Calculated properties

Calculations on MgCd2SSe2 (space group Imm2, no. 44) with vdW-DF2 yield a volume of 28.9 Å³/atom.

Calculations on CoPd2PtSe6 (space group R-3, no. 148) with HSE06 yield a volume of 19.4 Å³/atom.

Calculations on Sc4PtNi2Sn (space group R-3m, no. 166) with MACE-MPA-0 (machine-learned potential) yield a volume of 18.1 Å³/atom.

With LDA, we obtain for Li2MgBr4 (space group Cmmm, no. 65) a volume of 21.5 Å³/atom.

With sX-LDA, we obtain for LiLaTe2 (space group R-3m, no. 166) a volume of 30.0 Å³/atom.

Calculations on PbCdSe2 (space group P3m1) with rSCAN yield a volume of 33.6 Å³/atom.

With r2SCAN+rVV10, we obtain for TaZnPd6 (space group P-6m2, no. 187) a volume of 14.7 Å³/atom.

Calculations on Cu3Ga2Sb (space group P4/mmm) with PET-OMAD-S (machine-learned potential) (remark: doubtful: it relaxed to a cell whose proportions differ from the given one's by over 8%) yield a volume of 15.3 Å³/atom.